Compound; Symmetry; System; Functional; Result; experimental value
PbMnPtO4; Pbam; -; PBE+U; "lattice parameter a 6.346 Å; unit-cell edge length b 9.853 Å; lattice constant c 6.431 Å"; -
Se; P3121; -2.4% biaxial strain in the (0001) plane; PBE+D3(BJ); "lattice parameter a 3.945 Å; lattice constant c 5.206 Å; density ρ 5.607 g/cm^3; average nearest-neighbor distance 2.458 Å; smallest first-neighbour distance of selenium 2.458 Å; longest Se–X distance (X = first-shell neighbor) 2.458 Å"; "unstrained Se (gray (hexagonal), P3121): a = 4.36, c = 4.95 Å; unstrained Se (metallic, P3121): density 4.79 g/cm³ (298 K)"
O9Pb3Ti2Zr; Pmm2; -1.5% biaxial strain in the (100) plane; DFT-LDA; "lattice parameter a 3.984 Å; unit-cell edge length b 11.54 Å; lattice constant c 4.126 Å; density ρ 8.338 g/cm^3; average nearest-neighbor distance 2.010 Å; smallest first-neighbour distance of titanium 1.776 Å"; -
Ta2NbVC2; P3m1; -; DFT (PBE); "lattice parameter a 3.083 Å; lattice constant c 19.42 Å; density ρ 11.01 g/cm^3; average nearest-neighbor distance 2.150 Å"; -